Simulation summary

Task: estimate the HSE06 result for BaSrI2Cl2 (space group R3m).
Answer: harmonic mean of the directional hole effective masses 1.092 m₀ and maximum zone-centre phonon frequency ω_max of the modelled cell 148.8 cm⁻¹

Task: estimate the PBEsol result for tetragonal AgRbSe (space group P4/nmm, #129) (remark: doubtful).
Answer: harmonic mean of the directional hole effective masses 0.685 m₀

Task: estimate the rVV10 result for triclinic Cl4SeW (space group P-1, #2) (remark: doubtful).
Answer: harmonic mean of the directional hole effective masses 1.940 m₀

Q: What does r2SCAN give for monoclinic Ca2S2Se (space group C2/m, #12)?
A: The harmonic mean of the directional hole effective masses is 0.604 m₀.

Q: What does HSE06 give for CsLiPdF6 (space group P312) (remark: doubtful)?
A: The harmonic mean of the directional hole effective masses is 5.330 m₀.

Task: estimate the r2SCAN+D3(BJ) result for orthorhombic ordered SnS0.5Se1.5 (space group Pmn21, #31) (remark: doubtful).
Answer: harmonic mean of the directional hole effective masses 0.486 m₀

Task: estimate the PBEsol result for monoclinic ordered Mg0.5Hg0.5Te (space group Cm, #8).
Answer: harmonic mean of the directional hole effective masses 0.208 m₀, Voigt–Reuss–Hill shear modulus 12.59 GPa, Hill Young's modulus E_H 34.07 GPa, maximum zone-centre phonon frequency ω_max of the modelled cell 254.2 cm⁻¹, Hill-averaged Poisson ratio 0.353 and polycrystalline longitudinal elastic wave velocity v_l 3.069 km/s

Task: estimate the optB88-vdW result for orthorhombic Au2K2MgSe4Zn (space group C222, #21) (remark: doubtful).
Answer: harmonic mean of the directional hole effective masses 0.446 m₀

Q: What does LDA give for Na2InPS4 (space group I-42m) (remark: doubtful)?
A: The harmonic mean of the directional hole effective masses is 1.038 m₀.

Q: What does PBEsol give for cubic Mg2O7Ta2 (space group Fd-3m, #227) (remark: doubtful)?
A: The harmonic mean of the directional hole effective masses is 1.353 m₀.

Task: estimate the r2SCAN+D3(BJ) result for BaSnO2 (space group Pmmn).
Answer: harmonic mean of the directional hole effective masses 1.852 m₀

Task: estimate the MGGAC result for tetragonal As4HgMgSn2 (space group I-4, #82).
Answer: harmonic mean of the directional hole effective masses 0.208 m₀

Task: estimate the N12 result for triclinic BrClI2Rb2 (space group P-1, #2) (superlattice, 2/2 stacking).
Answer: harmonic mean of the directional hole effective masses 2.501 m₀

Task: estimate the r2SCAN result for monoclinic Bi3O2S4Sb (space group Cm, #8).
Answer: harmonic mean of the directional hole effective masses 0.629 m₀

Task: estimate the LDA result for tetragonal AlH5Na2 (space group P4/mmm, #123).
Answer: harmonic mean of the directional hole effective masses 0.802 m₀

Q: What does PBEsol give for Sc2Se3 (space group R-3)?
A: The harmonic mean of the directional hole effective masses is 0.289 m₀, the Voigt–Reuss–Hill shear modulus is 32.57 GPa, the Hill Young's modulus E_H is 80.75 GPa, the elastic stiffness c11 is 95.56 GPa and the elastic stiffness c12 is 28.35 GPa.

Task: estimate the optB88-vdW result for trigonal GeMgSe2 (space group P-3m1, #164).
Answer: harmonic mean of the directional hole effective masses 0.572 m₀, Voigt–Reuss–Hill shear modulus 34.00 GPa, Hill Young's modulus E_H 84.92 GPa, elastic stiffness c11 96.63 GPa and elastic stiffness c12 34.81 GPa

Q: What does HSE06 give for monoclinic Ag2Ga3LiO6 (space group C2/m, #12)?
A: The harmonic mean of the directional hole effective masses is 1.310 m₀, the Voigt–Reuss–Hill shear modulus is 43.49 GPa, the Hill Young's modulus E_H is 118.6 GPa, the maximum zone-centre phonon frequency ω_max of the modelled cell is 694.8 cm⁻¹, the Hill-averaged Poisson ratio is 0.364 and the polycrystalline longitudinal elastic wave velocity v_l is 5.694 km/s.

Q: What does r2SCAN give for trigonal CdMgS4Zn2 (space group P3m1, #156)?
A: The harmonic mean of the directional hole effective masses is 0.601 m₀.

Task: estimate the r2SCAN+D3(BJ) result for monoclinic HfIn4O8 (space group C2/m, #12) (remark: doubtful).
Answer: harmonic mean of the directional hole effective masses 4.896 m₀

Q: What does LDA give for cubic AlHfLiPt (space group F-43m, #216) (remark: doubtful)?
A: The harmonic mean of the directional hole effective masses is 0.847 m₀.

Q: What does HSE06 give for K2In2Si3GeO12 (space group P1) (remark: doubtful)?
A: The harmonic mean of the directional hole effective masses is 3.054 m₀.

Q: What does PBEsol give for orthorhombic GeLi2N2O2Zr (space group Pmm2, #25) (remark: doubtful)?
A: The harmonic mean of the directional hole effective masses is 0.758 m₀.

Task: estimate the r2SCAN+D3(BJ) result for Y3ScS6 (space group Cm).
Answer: harmonic mean of the directional hole effective masses 1.098 m₀, maximum zone-centre phonon frequency ω_max of the modelled cell 330.5 cm⁻¹ and ΔE_mix vs. P-3m1 Sc2S3 and P-3m1 Y2S3 14.01 meV per atom